First-principles data

Y5PdS4 in C2/m, no. 12 was studied in r2SCAN meta-GGA, where its C11 equals 138 GPa, its C12 equals 73.4 GPa, its C13 equals 51.8 GPa, its C22 equals 151 GPa, its C23 equals 43.2 GPa and its C33 equals 158 GPa.